Calculated properties

DFT (LDA) predicts that Zr2TaNbN4 (space group Pmm2) has a density of states within about 0.4 eV of the Fermi level of 0.346 states/eV per atom.